crystal & symmetry & case & method & substitution energy [eV] \\
\hline
Heusler FeCo2Ge & Fm-3m & Pb substituting for Fe, 1 in 8 & PBEsol & 3.16 \\